First-principles data

Task: estimate the BEEF-vdW result for orthorhombic LiH2I [No. 59].
Answer: volume per atom 22.3 Å³ per atom